Task: estimate the r²SCAN result for ZnN4H8Br2 (space group C2/m).
Answer: shortest distance from Br to its first shell of neighbours 2.526 Å and longest distance from Br to its first shell of neighbours 2.526 Å

Task: estimate the GGA-PBEsol result for La2Cl3Br3 (space group Pm).
Answer: shortest distance from Br to its first shell of neighbours 3.046 Å and longest distance from Br to its first shell of neighbours 3.691 Å

Q: What does GGA-PBEsol give for AgInPBr (space group P2/m)?
A: The shortest distance from Br to its first shell of neighbours is 2.752 Å and the longest distance from Br to its first shell of neighbours is 3.167 Å.

Q: What does r2SCAN+rVV10 give for MnBr2 (manganous bromide) (space group C2/m)?
A: The shortest distance from Br to its first shell of neighbours is 2.679 Å and the longest distance from Br to its first shell of neighbours is 2.686 Å.

Q: What does DFT-LDA give for Ru2PS2Br (space group P2_1)?
A: The shortest distance from Br to its first shell of neighbours is 2.463 Å and the longest distance from Br to its first shell of neighbours is 2.655 Å.